Simulation summary

ωB97X-D3(BJ) run on the transition state of the gas-phase ligand exchange SiBr4 + AlCl3 → SiBr3Cl + AlBrCl2, singlet path finished: length of the developing aluminum–bromine bond = 2.37 Å, Mayer bond order of the developing aluminum–bromine bond = 0.76
ωB97X-D3(BJ) run on intermediate minimum on the potential energy surface for the gas-phase ligand exchange BBr₃ + AlCl₃ → BBr₂Cl + AlBrCl₂, S = 0, new bonds formed and old bonds not yet broken finished: Al-Br internuclear distance for the bond formed in going from reactants to products = 2.38 Å, Mayer bond order of the Al–Br bond formed in the reaction = 0.76
PBE0-D3(BJ) run on gaseous Al(CH3CH(CH2)CH3)Br2 finished: Al-Br bond length (central atom to ligand) = 2.248 Å, Al-C bond length (central atom to ligand) = 1.941 Å, intrinsic atomic orbital (IAO) charge on the central Al = 0.91 e, Bader charge of the central Al atom = 2.28 e
ωB97X-D3(BJ) run on transition state for the gas-phase ligand-exchange reaction BBr₃ + AlCl₃ → BBr₂Cl + AlBrCl₂, singlet PES, step 1/2 finished: Al-Br internuclear distance for the bond formed in going from reactants to products = 2.51 Å, Mayer bond order of the Al–Br bond formed in the reaction = 0.56